Relaxed structures from a DFT study of these cases:
- the sublimation Al2(hmds)2(Me)2(NH2)2(s) → Al2(hmds)2(Me)2(NH2)2(g); molecular crystal, hypothetical packing copied from the Ga analogue
- the sublimation 1/2 Al2(hmds)2(Me)2(NH2)2(s) → AlC7H23N2Si2(g); molecular crystal, hypothetical packing copied from the Ga analogue
- gaseous Al2(hmds)2(Me)2(NH2)2 in the saturated vapor over solid Al2(hmds)2(Me)2(NH2)2; molecular crystal, hypothetical packing copied from the Ga analogue
- gaseous AlC7H23N2Si2 in the saturated vapor over solid Al2(hmds)2(Me)2(NH2)2; molecular crystal, hypothetical packing copied from the Ga analogue
- gaseous AlC7H23N2Si2, the monomer of Al2(hmds)2(Me)2(NH2)2; hypothetical packing copied from the Ga analogue

They can include metastable forms, forms that only their symmetry keeps from distorting, and reference structures, such as a clean host or a free molecule. Many lattices were held, and may come from another functional.

The crystal (AlC7H23N2Si2), relaxed in rev-vdW-DF2 with the lattice free:
{"group": "P2_1/c", "cell": {"a": 6.649, "b": 16.2, "c": 13.771, "beta": 117.93}, "sites": [["Al", "4e", 0.4646, 0.0686, 0.0546], ["C", "4e", 0.0018, 0.0225, 0.6951], ["C", "4e", 0.0265, 0.1371, 0.4187], ["C", "4e", 0.0728, 0.2438, 0.2214], ["C", "4e", 0.1475, 0.1069, 0.0005], ["C", "4e", 0.3644, 0.7475, 0.4919], ["C", "4e", 0.3779, 0.7044, 0.7846], ["C", "4e", 0.4116, 0.5364, 0.1651], ["H", "4e", 0.0295, 0.0764, 0.9225], ["H", "4e", 0.0411, 0.6987, 0.0796], ["H", "4e", 0.0649, 0.1065, 0.4972], ["H", "4e", 0.0844, 0.5499, 0.888], ["H", "4e", 0.0908, 0.0915, 0.0622], ["H", "4e", 0.0963, 0.0724, 0.7527], ["H", "4e", 0.0999, 0.2052, 0.6758], ["H", "4e", 0.1261, 0.1741, 0.987], ["H", "4e", 0.1322, 0.5019, 0.7846], ["H", "4e", 0.1454, 0.2373, 0.808], ["H", "4e", 0.1706, 0.1903, 0.2168], ["H", "4e", 0.1892, 0.1447, 0.4167], ["H", "4e", 0.2714, 0.7169, 0.5303], ["H", "4e", 0.3011, 0.573, 0.5485], ["H", "4e", 0.3191, 0.641, 0.7863], ["H", "4e", 0.3392, 0.719, 0.6995], ["H", "4e", 0.3454, 0.504, 0.0854], ["H", "4e", 0.3477, 0.6852, 0.999], ["H", "4e", 0.4303, 0.0797, 0.8612], ["H", "4e", 0.4354, 0.2056, 0.6648], ["H", "4e", 0.4536, 0.2325, 0.9596], ["H", "4e", 0.467, 0.5057, 0.7717], ["H", "4e", 0.4917, 0.0908, 0.3381], ["N", "4e", 0.2983, 0.6181, 0.3258], ["N", "4e", 0.4605, 0.5519, 0.5661], ["Si", "4e", 0.1779, 0.5698, 0.1978], ["Si", "4e", 0.2417, 0.721, 0.3415]]}

A free molecule (2 Al, 14 C, 46 H, 4 N and 4 Si atoms), relaxed in rev-vdW-DF2:
70
pbc="F F F"
H 2.535 4.539 0.453
H 2.455 2.912 1.152
H 0.999 3.66 0.435
H 4.974 2.599 -2.252
H 4.768 1.794 -0.677
H 4.928 3.564 -0.763
H 1.115 4.434 -2.61
H 2.47 3.943 -3.649
H 2.723 5.169 -2.386
H 3.493 2.066 -4.469
H 3.654 0.404 -5.069
H 4.578 0.917 -3.645
H 3.597 -1.293 -1.938
H 2.941 -1.967 -3.448
H 1.94 -1.905 -1.984
H 0.457 1.266 -4.677
H -0.227 -0.099 -3.776
H 0.904 -0.401 -5.112
H -2.535 -4.539 -0.453
H -0.999 -3.66 -0.435
H -2.455 -2.912 -1.152
H -4.974 -2.599 2.252
H -4.768 -1.794 0.677
H -4.928 -3.564 0.763
H -1.115 -4.434 2.61
H -2.47 -3.943 3.649
H -2.723 -5.169 2.386
H -3.493 -2.066 4.469
H -3.654 -0.404 5.069
H -4.578 -0.917 3.645
H -3.597 1.293 1.938
H -2.941 1.967 3.448
H -1.94 1.905 1.984
H -0.457 -1.266 4.677
H 0.227 0.099 3.776
H -0.904 0.401 5.112
H -1.108 3.398 -0.746
H -2.228 2.038 -0.572
H -1.572 2.455 -2.166
H 1.108 -3.398 0.746
H 2.228 -2.038 0.572
H 1.572 -2.455 2.166
H -0.015 -1.328 -1.698
H -1.479 -0.716 -1.306
H 0.015 1.328 1.698
H 1.479 0.716 1.306
N 1.794 1.387 -1.729
N -1.794 -1.387 1.729
C 2.089 3.539 0.322
C 4.494 2.684 -1.267
C 2.198 4.228 -2.621
C 3.609 1.018 -4.154
C 2.693 -1.352 -2.567
C 0.689 0.27 -4.265
C -2.089 -3.539 -0.322
C -4.494 -2.684 1.267
C -2.198 -4.228 2.621
C -3.609 -1.018 4.154
C -2.693 1.352 2.567
C -0.689 -0.27 4.265
C -1.315 2.373 -1.095
C 1.315 -2.373 1.095
N -0.489 -0.701 -1.043
N 0.489 0.701 1.043
Si 2.621 2.88 -1.371
Si 2.176 0.385 -3.103
Si -2.621 -2.88 1.371
Si -2.176 -0.385 3.103
Al 0.191 1.129 -0.852
Al -0.191 -1.129 0.852

A free molecule (2 Al, 14 C, 46 H, 4 N and 4 Si atoms), relaxed in rev-vdW-DF2:
70
pbc="F F F"
H 0.205 -3.842 -2.582
H 1.375 -5.182 -2.5
H 1.644 -3.831 -3.622
H 4.589 -3.173 -0.489
H 4.517 -3.57 -2.222
H 4.089 -4.799 -1.013
H 0.411 -3.815 0.427
H 1.881 -3.251 1.266
H 1.838 -4.856 0.519
H 3.928 -0.89 -4.808
H 3.373 -2.479 -4.246
H 4.719 -1.657 -3.415
H 0.58 -1.022 -4.265
H 1.39 0.482 -4.765
H 0.288 0.474 -3.37
H 4.36 0.741 -1.705
H 2.875 1.711 -1.691
H 3.808 1.547 -3.191
H -1.838 4.856 -0.519
H -1.881 3.251 -1.266
H -0.411 3.815 -0.427
H -1.375 5.182 2.5
H -1.644 3.831 3.622
H -0.205 3.842 2.582
H -4.589 3.173 0.489
H -4.517 3.57 2.222
H -4.089 4.799 1.013
H -3.928 0.89 4.808
H -3.373 2.479 4.246
H -4.719 1.657 3.415
H -1.39 -0.482 4.765
H -0.288 -0.474 3.37
H -0.58 1.022 4.265
H -2.875 -1.711 1.691
H -3.808 -1.547 3.191
H -4.36 -0.741 1.705
H 1.864 0.473 2.38
H 3.337 0.331 1.403
H 2.672 -1.094 2.209
H -2.672 1.094 -2.209
H -1.864 -0.473 -2.38
H -3.337 -0.331 -1.403
H 0.569 1.449 -1.479
H 0.799 1.945 0.062
H -0.569 -1.449 1.479
H -0.799 -1.945 -0.062
N 2.023 -1.454 -1.392
N -2.023 1.454 1.392
C 1.279 -4.09 -2.616
C 4.019 -3.725 -1.254
C 1.511 -3.81 0.391
C 3.747 -1.501 -3.907
C 1.068 -0.106 -3.89
C 3.466 1.005 -2.293
C -1.511 3.81 -0.391
C -1.279 4.09 2.616
C -4.019 3.725 1.254
C -3.747 1.501 3.907
C -1.068 0.106 3.89
C -3.466 -1.005 2.293
C 2.392 -0.178 1.66
C -2.392 0.178 -1.66
N 0.474 1.155 -0.504
N -0.474 -1.155 0.504
Si 2.214 -3.181 -1.252
Si 2.542 -0.565 -2.799
Si -2.214 3.181 1.252
Si -2.542 0.565 2.799
Al 1.331 -0.527 0.042
Al -1.331 0.527 -0.042

A free molecule (1 Al, 7 C, 23 H, 2 N and 2 Si atoms), relaxed in rev-vdW-DF2:
35
pbc="F F F"
H -0.173 2.921 1.771
H -0.953 4.001 0.772
H -1.06 1.723 -2.957
H -1.549 3.315 -2.326
H -2.604 1.904 -2.116
H 3.149 1.043 -1.991
H 2.387 2.041 -0.735
H 1.546 1.728 -2.281
H 2.296 -1.93 0.945
H 2.877 -0.282 1.285
H 3.624 -1.245 -0.016
H 0.488 -1.15 -2.905
H 0.803 -2.495 -1.785
H 2.151 -1.746 -2.672
H -1.378 -2.794 -0.352
H -1.559 -3.222 1.368
H 0.062 -3.072 0.658
H 0.774 -0.992 2.934
H -0.859 -1.247 3.596
H -0.3 0.398 3.209
H -3.215 -0.335 0.144
H -2.815 0.859 1.413
H -3.343 -0.771 1.862
N -0.607 3.049 0.86
N -0.06 0.148 -0.006
Al -0.705 1.799 -0.406
C -1.551 2.234 -2.114
C 2.187 1.275 -1.504
C 2.668 -1.003 0.479
C 1.199 -1.538 -2.157
C -0.952 -2.642 0.653
C -0.272 -0.652 2.876
C -2.741 -0.206 1.131
Si 1.442 -0.296 -0.762
Si -0.956 -0.82 1.129

A free molecule (1 Al, 7 C, 23 H, 2 N and 2 Si atoms), relaxed in rev-vdW-DF2:
35
pbc="F F F"
H 2.205 -2.092 1.59
H 3.202 -2.674 0.391
H 1.135 -1.168 -3.169
H 2.531 -2.188 -2.742
H 2.684 -0.422 -2.76
H 2.64 2.691 1.026
H 2.422 2.057 -0.619
H 3.037 0.999 0.684
H -1.63 2.587 0.715
H -0.528 3.025 -0.613
H -0.268 3.683 1.021
H 0.744 1.93 3.315
H 1.137 0.215 3.043
H -0.56 0.746 3.058
H -2.187 -1.173 1.963
H -3.599 -0.957 0.896
H -2.723 0.462 1.508
H -2.412 1.404 -1.491
H -3.259 -0.063 -2.034
H -1.641 0.323 -2.673
H -0.919 -3.087 -0.152
H -0.748 -2.563 -1.852
H -2.353 -2.836 -1.168
N 2.41 -2.071 0.594
N 0.134 -0.092 -0.017
Al 1.487 -1.145 -0.617
C 2.005 -1.252 -2.499
C 2.321 1.807 0.45
C -0.576 2.785 0.461
C 0.457 1.03 2.746
C -2.596 -0.567 1.138
C -2.271 0.348 -1.769
C -1.35 -2.441 -0.935
Si 0.547 1.336 0.889
Si -1.478 -0.639 -0.376
